The (101) face of monoclinic SrCa4O5 (C2/m) was studied in band alignment in G0W0 (on r²SCAN's bands), where its ionisation energy of the most stable surface (G₀W₀) equals 5.66 eV and its electron affinity from one-shot GW equals -0.62 eV.

Within band alignment in G0W0 (on r²SCAN's bands), the (110) face of tetragonal Y3Si6N11 (P4bm) is found to have an ionisation energy of the most stable surface (G₀W₀) of 4.96 eV and an electron affinity from one-shot GW of 0.16 eV.

Within band alignment in G0W0 (on r²SCAN's bands), the (0001) face of trigonal Mg2Al2Se5 (P-3m1) is found to have an ionisation energy of the most stable surface (G₀W₀) of 6.29 eV and an electron affinity from one-shot GW of 3.50 eV.

Within band alignment in G0W0 (on r²SCAN's bands), the (100) surface of RaSr3Ti4O12 (I4mm) (remark: from the mean of two faces 3.1 eV apart) is found to have an ionisation energy of the most stable surface (G₀W₀) of 5.87 eV and an electron affinity from one-shot GW of 2.26 eV.

Within band alignment in G0W0 (on r²SCAN's bands), the (100) face of orthorhombic Na4(AsO4)(OH) (Pnma) (remark: about 1.2 eV less on a face of like energy) is found to have an ionisation energy of the most stable surface (G₀W₀) of 8.92 eV and an electron affinity from one-shot GW of 1.51 eV.

Within band alignment in G0W0 (on r²SCAN's bands), the (110) face of orthorhombic Mg2CdS3 (Cmc21) is found to have an ionisation energy of the most stable surface (G₀W₀) of 7.98 eV and an electron affinity from one-shot GW of 3.52 eV.

Within band alignment in G0W0 (on r²SCAN's bands), the (0001) face of rhombohedral aluminum carbide is found to have an ionisation energy of the most stable surface (G₀W₀) of 5.00 eV and an electron affinity from one-shot GW of 2.60 eV.

The (20-1) face of monoclinic gallium telluride was studied in band alignment in G0W0 (on r²SCAN's bands), where its ionisation energy of the most stable surface (G₀W₀) equals 5.61 eV and its electron affinity from one-shot GW equals 3.68 eV. As measured, GaTe (C2/m) has an ionisation energy of 4.95 eV.